DFT results

| compound | case | functional | remark | ¹⁷O quadrupolar coupling constant C_Q [MHz] |
|---|---|---|---|---|
| amorphous phase of In-Ga-Zn-O with 1:1:2 cation stoichiometry | O atom (bonded to 2 In, 1 Ga and 1 Zn; 2.84 Å from the defect) at an O vacancy holding one H (charge +1; as H on metal; the missing O was bonded to 1 Ga and 3 Zn; nearest metals Zn at 1.8 Å, Zn at 1.8 Å, Zn at 2.2 Å, Ga at 2.7 Å and Zn at 3.3 Å) | HSE06 on r2SCAN geometries | such values missed their lab check; a learned potential made the glass | -3.36 |